Calculations on Cu<sub>2</sub>SnBi (space group P-6m2) with vdW-DF-cx yield a DOS within ~0.4 eV of E<sub>F</sub> of 0.383 states/eV per atom. Calculations on SnTeSe (space group P-3m1) (superlattice, 4/4 stacking) with rev-vdW-DF2 yield a DOS within ~0.4 eV of E<sub>F</sub> of 0.520 states/eV per atom.